| compound | space group | case | method | remark | result | experiment |
|---|---|---|---|---|---|---|
| BiAlTe | No. 62 | - | optB88-vdW | - | D_calc 6.14 g/cm3; energy relative to the most stable decomposition products 12 meV per atom | - |
| Al2GeTe | No. 122 | - | G0W0 from r2SCAN | - | theoretical minimum direct gap minus fundamental gap from G0W0, excluding exciton binding 0.00 eV | - |
| ordered Cd0.5Zn0.5Sb | No. 14 | - | derived from AMSET without the carriers' screening of phonons (r2SCAN's bands fitted to HSE06's, with spin-orbit coupling), and from the phonons' Boltzmann equation (r2SCAN) | - | dimensionless figure of merit at 600 K, optimized over hole concentration, with the phonon thermal conductivity scaled from 300 K 1.36 | - |
| TlPb3Cu2GaGeO8 | No. 2 | temperature: 300 | Boltzmann equation in PET-MAD, on a structure that the potential relaxed and DFT didn't | - | mean phonon thermal conductivity κ_ph at 300 K from the Peierls-Boltzmann equation with a learned interatomic potential 0.49 W/m·K; lattice thermal conductivity along the most conductive direction at 300 K from the Boltzmann transport equation with a machine-learned potential 0.61 W/m·K; phonon thermal conductivity κ_ph in the direction where it is lowest, from the Boltzmann equation with an ML potential at 300 K 0.35 W/m·K; ratio of maximum to minimum directional lattice thermal conductivity at 300 K from the Boltzmann transport equation with a machine learning interatomic potential 1.71; isotropic average of κ_l at 300 K in the absence of isotopic disorder (MLFF-based Boltzmann transport calculation) 0.49 W/m·K; phonon ⟨Γ/ω⟩ at 300 K (MLIP, BTE) 5.52 % | - |
| MgHf2CoNi2Sb2As | P3m1 | - | DFT-r2SCAN | - | E_f -0.67 eV/atom | - |
| chalcopyrite ZnSnP2 | No. 122 | (112) face | DFT-r2SCAN | may be polar | surface formation energy 1.01 J/m² | - |
| Co3Zn | No. 221 | - | DFT-r2SCAN | - | V/N 11.4 Å^3/atom | - |
| MnPdO4 | No. 18 | - | r2SCAN+U | - | energy of the lowest non-ferromagnetic order relative to the ferromagnetic state -16 meV per magnetic atom | - |
| NiPtRh2O6 | No. 146 | temperature: 300 | Boltzmann equation in r2SCAN+U | without scattering by spins | κ_l,avg at T = 300 K from r²SCAN+U 36.6 W/m·K; lattice thermal conductivity along the least conductive direction at 300 K (BTE, r2SCAN+U) 35.22 W/m·K; lattice thermal conductivity anisotropy κ_max/κ_min at 300 K (r2SCAN+U, BTE) 1.06 | - |
| Na2ZnSn4Ge | No. 9 | (11-3) face | DFT-r2SCAN | may be polar | surface formation energy 0.58 J/m² | - |
| TiBeSi | No. 74 | - | DFT-r2SCAN | - | E_f -0.52 eV/atom | - |
| In2Se3 | No. 8 | - | DFT-HSE06 | - | theoretical minimum direct band gap 1.60 eV | In2Se3 (phase not stated): smallest direct gap 1.42 eV (direct) |
| CsCl-type LaIn | No. 221 | spin-orbit: if heavy | anisotropic Eliashberg theory in r2SCAN | - | r2SCAN superconducting critical temperature from the anisotropic Eliashberg equations with any spin–orbit coupling (SOC) correction applied 0.0 K | - |
| ReGe2 | No. 12 | - | DFT-r2SCAN | - | D_calc 11.40 g/cm3; cohesive energy of the solid 5.07 eV/atom; total DOS at the Fermi energy 0.383 per eV per atom | - |
| SrMn(CO3)2 | No. 167 | - | r2SCAN+U | - | net magnetization 0.00 μB/atom | - |
| MnIrP8 | No. 2 | - | DFT-PBEsol | - | net magnetization 0.00 μB/atom | - |